Computed values

- Al3CrO6 in R3, double counting: following, kelvin: 1200: PBEsol+DMFT at 1200 K, paramagnetic paramagnetic DMFT band gap 3.9 eV, maximum persistent local moment μ_loc (one Cartesian component, paramagnetic DMFT) 2.9 μ_B, largest DMFT instantaneous on-site magnetic moment (z component) 3.08 μ_B
- Cr2 Mn2 Ni1 Se6 in R3, no. 146: DFT-r2SCAN magnetic moment per atom 0.4 μB/atom
- Ba1 Ni1 O6 Si2 in C2/c, no. 15: r2SCAN+U magnetic moment per atom 0.0 μB/atom
- Ir3 Re1 Rh2 Ru2 in Cmmm, no. 65: DFT-PBE shear modulus 205 GPa, elastic modulus 508 GPa
- Mn1 N3 Na4 in C2/m, no. 12: DFT-r2SCAN average volume per atom 18 Å3/atom
- Cu2 Li1 O3 in Immm, no. 71: DFT-r2SCAN μ_0M 0.00 T, unsigned degree of spin polarisation at E_F 0.0 %
- PbSO4 in I-42m: r2SCANh magnetic moment per atom 0.0 μB/atom
- KMo2Br7 in Cmcm: r2SCAN+rVV10 magnetic moment per atom 0.0 μB/atom
- RbK3Cl5 in C2/m: r2SCAN+rVV10 formation energy per atom -2.0 eV atom⁻¹
- Fe2 Mo1 O6 in P4₂/mnm, no. 136: r2SCAN+U shear modulus 96 GPa, elastic modulus 250 GPa
- (SBr2)(POBr3) in P21/m: r2SCAN+D4 magnetic moment per atom 0.0 μB/atom
- Au1 Bi1 K1 in P6₃/mmc, no. 194: DFT-HSE06 maximum on-site magnetic moment 0.12 μ_B, μ_0M 0.05 T
- B2 Fe2 Gd1 in I4/mmm, no. 139: DFT-r2SCAN formation energy per atom -0.3 eV atom⁻¹
- K6MnTe4 in P63mc: r2SCAN+rVV10 density ρ 3.11 g cm⁻³, decomposition energy ΔE_d (compound minus competing phases) -14 meV/atom, cohesion energy 2.89 eV atom⁻¹
- Cl4 Os1 in P3̄1m, no. 162: DFT-r2SCAN magnetic moment per atom 0.0 μB/atom
- TbPd3Au4 in P-42m: DFT-r2SCAN (remark: 4f levels left out) calculated band-gap energy 0.0 eV
- N3 Sn1 Th1 in Pbam, no. 55: DFT-r2SCAN formation energy per atom -0.6 eV atom⁻¹
- Ba1 Ca1 Pb1 in Pnma, no. 62: r2SCAN+rVV10 density ρ 5.57 g cm⁻³, decomposition energy ΔE_d (compound minus competing phases) -53 meV/atom, cohesion energy 3.30 eV atom⁻¹
- B2 Ca5 Li2 N6 in P2/m, no. 10: the RPA on formation and cohesion (on PBEsol's orbitals) formation energy in the random phase approximation -0.99 eV atom⁻¹, E_coh (RPA) 4.35 eV atom⁻¹
- orthorhombic CeFeO₃: DFT-PBE average volume per atom 12 Å3/atom
- Br1 F3 Si1 in R3m, no. 160: rev-vdW-DF2 density ρ 2.38 g cm⁻³, decomposition energy ΔE_d (compound minus competing phases) 37 meV/atom
- Ca2MnO4 in Cmce: DFT-r2SCAN magnetic moment per atom 0.0 μB/atom
- C2 Cl2 Gd9 O6 in R3̄m, no. 166: DFT-PBE average volume per atom 18 Å3/atom
- Ge4 Ni5 Ti4 in P4̄3m, no. 215: DFT-PBE density ρ 6.84 g cm⁻³, decomposition energy ΔE_d (compound minus competing phases) 55 meV/atom, cohesion energy 5.20 eV atom⁻¹, Fermi-level density of states 0.37 per eV per atom
- cubic Rb₂Te: HSE06 under pressure (with r2SCAN+rVV10's cells and pressures) HSE06 volume deformation potential of the minimum direct band gap -2.96 eV
- CoVO4 in Cmcm, temperature: 1200: PET-MAD corrected by r2SCAN+U mean linear thermal expansion coefficient from 300 to 1200 K by molecular dynamics with a DFT-corrected potential 7.8 ppm/°C, thermal expansion anisotropy (max − min over the cell axes) from 300 K to 1200 K in MD with a DFT-corrected potential 4.8 ppm/°C, magnitude of the mean CLTE, 300 K to 1200 K 7.8 ppm/°C
- Ba1 H5 Ir1 Sr1 in Imm2, no. 44: DFT-r2SCAN formation energy per atom -0.7 eV atom⁻¹
- 2H-GdI₂: r2SCAN+rVV10 density ρ 6.24 g cm⁻³, decomposition energy ΔE_d (compound minus competing phases) -78 meV/atom, cohesion energy 3.93 eV atom⁻¹
- Ni1 Os1 Sb4 in P2/m, no. 10: DFT-r2SCAN density ρ 9.41 g cm⁻³, decomposition energy ΔE_d (compound minus competing phases) 49 meV/atom, cohesion energy 3.92 eV atom⁻¹, Fermi-level density of states 0.22 per eV per atom
- Cl6 Hf1 K2 in P2₁/c, no. 14: an optimally tuned hybrid (PBE-based) tuned fraction of short-range exact exchange 46.2 %, position variance ⟨r²⟩ − ⟨r⟩² of the tuning Wannier function 1.40 Å²
- F1 Pd1 Sn1 Sr1 in P4/nmm, no. 129: DFT-r2SCAN average volume per atom 21 Å3/atom
- RaPbBr4 in R-3m: r2SCAN with spin-orbit coupling r2SCAN VBM valley splitting 0.000 meV